Computed values

1. solid Os(C10H16)(cod) (C10H16 has SMILES C=C[CH-]CCC(C)=C([CH2-])C), molecular crystal, space group Pbca, 8 formula units per primitive cell, hypothetical packing copied from the Ru analogue: rev-vdW-DF2 mean Os-C bond length 2.228 Å, shortest intermolecular C-H contact 2.66 Å, shortest intermolecular H-H contact 2.13 Å, shortest intermolecular C-C contact 3.51 Å